Simulation summary

ordered NbNiGe0.5Si0.5 (space group P4mm, #99), neutral silicon antisite on the germanium site (Si_Ge), supercell size: 24 atoms, reference: pure elements by SevenNet-0 (machine-learned potential) => formation energy -0.70 eV
Y3Cu2Ga7 (space group C2/m, #12), neutral copper vacancy (V_Cu), supercell of 36 atoms by r²SCAN => average outward displacement of the defect's nearest neighbors -0.093 Å, displacement d_max of the most displaced host atom 0.124 Å
Zr5GaSn3 (space group P63/mcm, #193), hafnium-on-zirconium substitution (Hf_Zr) (8-fold site), 1/20 substitution by r²SCAN => substitutional energy 0.32 eV
TaIr (space group I41/amd, #141), (101) facet, 10.6 Å thin film by r2SCAN+rVV10 => WF 4.95 eV
ordered Ta1.5Nb0.5V3Si3 (space group Amm2, #38), tungsten-on-tantalum substitution (W_Ta) (next to 5 Si, 2 Ta and 8 V), 1/6 substitution by HSE06 => D(E) averaged from about 0.4 eV below to about 0.4 eV above EF 0.432 states/eV per atom
NaH4O2I (space group P-1, #2), tellurium-on-iodine substitution (Te_I), 1/6 substitution by HSE06 => calculated max. energy gap near EF 2.294 eV, calculated electronic gap between occupied and empty levels 1.445 eV, net μ_spin per cell 1 μ_B, maximum local spin moment 0.440 μ_B
La3ZnIn2 (space group P-3m1, #164), (10-10) facet, 9.4 Å thin film by r²SCAN => WF 3.13 eV
Mn2Ga2Si (space group P-3m1) by SevenNet-0 (machine-learned potential) => lowest q = 0 optical phonon frequency ν_opt (minus sign if imaginary) 99.92 cm-1
Na2FeSe2 (space group Ibam, #72) by LDA (remark: not the ground state) => maximum local spin moment 3.095 μ_B
ordered In0.375Ga0.625Sb (space group P-4m2, #115), zinc-on-indium substitution (Zn_In) (site 2 of 2), 1/6 substitution by HSE06 (remark: doubtful: it includes the strain energy of another functional's geometry) => substitutional energy 0.49 eV
Hf3Si, (111) film, about 7 Å thick, with Ti for the outermost Hf by HSE06 => maximum local spin moment 1.372 μ_B
ordered ScPtGa1.5Al0.5 (space group Cm, #8), (010) facet, 6.3 Å thin film by HSE06 => calculated bandgap energy 0.00 eV
ilmenite cadmium metastannate, calcium-on-tin substitution (Ca_Sn), 1/8 substitution by vdW-DF => net μ_spin per cell 2 μ_B, maximum local spin moment 0.174 μ_B
SrRhNiGa2 (space group I-4m2, #119), platinum-on-rhodium substitution (Pt_Rh), 1/5 substitution by HSE06 => D(E) averaged from about 0.4 eV below to about 0.4 eV above EF 0.332 states/eV per atom
Sr2Pb2Sb2O (space group I4mm, #107) by SevenNet-0 (machine-learned potential) => largest normal-mode wavenumber at the simulation cell's Brillouin-zone center 259.8 cm-1
cubic rubidium hexafluorotitanate, neutral titanium vacancy (V_Ti), supercell of 36 atoms by r²SCAN => net μ_spin per cell 2 μ_B, maximum local spin moment 0.729 μ_B
ordered Mg0.5Cd0.5S (space group R3m, #160), neutral cadmium vacancy (V_Cd) (site 1 of 2), supercell of 32 atoms by MS-PBEl => net μ_spin per cell 1.996 μ_B, maximum local spin moment 0.318 μ_B
ThSb (space group Pm-3m) by r2SCAN+SOC => D(E) averaged from about 0.2 eV below to about 0.2 eV above EF 0.969 states/eV per atom, avg. Fermi velocity vF 3.923 10⁵ m/s
layered lithium niobite, tungsten-on-lithium substitution (W_Li), 1/8 substitution by PBEsol => net μ_spin per cell 1 μ_B, maximum local spin moment 0.485 μ_B
Au4Zn3In (space group P4/mmm), neutral Zn-on-Au antisite, 32-atom cell by r²SCAN => average outward displacement of the defect's nearest neighbors -0.024 Å, displacement d_max of the most displaced host atom 0.415 Å
CsMg2Zn2As3 (space group P-4m2, #115) by HISS => calculated max. energy gap near EF 1.811 eV, calculated electronic gap between occupied and empty levels 1.811 eV
Li2CrF6 (space group P42/mnm, #136), neutral fluorine vacancy (V_F) (site 1 of 2), supercell size: 36 atoms, reference: pure elements by PBEsol => formation energy 2.95 eV
Ba2CuP2O8 (space group C2/m, #12), (001) facet, 19.8 Å thin film by vdW-DF-cx (remark: not the ground state) => net magnetic moment μ 0.02 μB/atom
HfSn2S3Se3 (space group R3) by PET-MAD-S 1.6+D3(BJ) (machine-learned potential) => B0 35 GPa